DFT results

- LiPt2 in Fd-3m: DFT-PBEsol heat of formation -0.37 eV atom⁻¹
- WMoCo8Al2 in P3m1: DFT-HSE06 (remark: doubtful: it includes the strain energy of another functional's geometry) heat of formation 0.06 eV atom⁻¹
- Lu2Ni4InSi3 in P-4m2: TASK computed band gap 0.00 eV
- MnPdPtNi in Pmmm, lattice fixed to that of MnCoPtNi: AM05 (remark: doubtful) mean Fermi speed 3.033 10⁵ m/s